{"formula": "Zr6RuTeSe", "sg": "P-6", "xc": "PET-OMat-S (machine-learned potential)", "E_f [eV per atom]": -0.63}